{"compound": "In3GaSeS3", "space_group": "Pm", "method": "PBE+D3(BJ)", "hole effective mass (harmonic mean over directions) [mₑ]": 0.241, "VRH shear modulus G [GPa]": 16.86, "modulus of elasticity (Hill average) [GPa]": 42.47, "highest phonon frequency at q = 0 for the cell used in the calculation [1/cm]": 312.3, "alloy formation enthalpy from the Pm parent compounds In3GaSe4 and In3GaS4 [meV/atom]": 3.648}
{"compound": "Ta2Se5", "space_group": "Pmmn", "system": "sheet, 1 layer", "method": "r2SCAN+rVV10", "remark": "doubtful", "hole effective mass (harmonic mean over directions) [mₑ]": 0.449}
{"compound": "Au2K10AsP3", "space_group": "P3m1, trigonal", "method": "revPBE", "remark": "doubtful", "hole effective mass (harmonic mean over directions) [mₑ]": 2.356}
{"compound": "WMoO6 (tungsten molybdenum oxide)", "space_group": "Pmn21, orthorhombic", "method": "rev-vdW-DF2", "hole effective mass (harmonic mean over directions) [mₑ]": 1.834}
{"compound": "GaAlInYO6", "space_group": "R3, rhombohedral", "method": "DFT-r2SCAN", "hole effective mass (harmonic mean over directions) [mₑ]": 2.233, "VRH shear modulus G [GPa]": 90.20, "modulus of elasticity (Hill average) [GPa]": 230.2, "elastic constant C11 [GPa]": 360.4, "elastic constant C12 [GPa]": 166.7, "elastic constant C13 [GPa]": 89.41}
{"compound": "SnTiPbBaO6", "space_group": "F-43m, cubic", "method": "DFT-PBE", "remark": "doubtful", "hole effective mass (harmonic mean over directions) [mₑ]": 1.346}
{"compound": "ZnBe3STeSe2", "space_group": "Cm, monoclinic", "method": "PBEsol+D3(BJ)+U", "hole effective mass (harmonic mean over directions) [mₑ]": 0.347, "alloy formation enthalpy from the R3m parent compounds Be3ZnSSe3 and Be3ZnSTe3 [meV/atom]": 20.75}
{"compound": "Mg3ZnF8", "space_group": "Immm", "method": "DFT-PBEsol", "remark": "doubtful", "hole effective mass (harmonic mean over directions) [mₑ]": 2.101}
{"compound": "InAl4Sb5", "space_group": "R3m", "method": "revPBE", "hole effective mass (harmonic mean over directions) [mₑ]": 0.160}
{"compound": "MgIn2Se4", "space_group": "R-3m", "system": "sheet, 2 layers", "method": "PBEsol+D3", "hole effective mass (harmonic mean over directions) [mₑ]": 1.083}
{"compound": "WMo2S6 (tungsten molybdenum sulfide)", "space_group": "Cm, monoclinic", "system": "nanosheet, number of layers: 1", "method": "DFT-PBE", "hole effective mass (harmonic mean over directions) [mₑ]": 0.569}
{"compound": "TaPO5", "space_group": "P4/nmm, tetragonal", "method": "PW91", "remark": "doubtful", "hole effective mass (harmonic mean over directions) [mₑ]": 1.911}
{"compound": "Se", "space_group": "P3121, trigonal", "method": "PBE+D3(BJ)", "hole effective mass (harmonic mean over directions) [mₑ]": 0.237, "highest phonon frequency at q = 0 for the cell used in the calculation [1/cm]": 223.9, "expt.": "hole mass 1.4 m_e (trigonal, density-of-states)"}
{"compound": "CrSiTe3", "space_group": "R-3", "system": "sheet, 1 layer", "method": "rev-vdW-DF2", "hole effective mass (harmonic mean over directions) [mₑ]": 0.268, "maximum site-projected spin moment [μ_B]": 3.024}
{"compound": "Li3AlGa2S6 (lithium aluminum gallium sulfide)", "space_group": "C2, monoclinic", "method": "PBE+D3(BJ)", "hole effective mass (harmonic mean over directions) [mₑ]": 0.489, "VRH shear modulus G [GPa]": 20.67, "modulus of elasticity (Hill average) [GPa]": 49.93, "highest phonon frequency at q = 0 for the cell used in the calculation [1/cm]": 532.5, "alloy formation enthalpy from the P-4m2 parent compounds LiAlS2 and LiGaS2 [meV/atom]": 1.227}
{"compound": "Cd2TiSnO6 (cadmium titanium tin oxide)", "space_group": "R3, rhombohedral", "method": "BLYP", "remark": "doubtful", "hole effective mass (harmonic mean over directions) [mₑ]": 1.314}